Calculated properties

HfO2 (space group Pca21), Ta on Hf's site, charge -2, spin 1/2, about C1 symmetry, nucleus: Hf with 7 O at 2.05 to 2.44 Å, 3.09 Å from the atom with the most spin by PBEsol on HSE06 geometries (remark: this charge is never the stable one; the electron may be partly the host's own) -> net spin on the atom (in its Voronoi cell) 0.101 electrons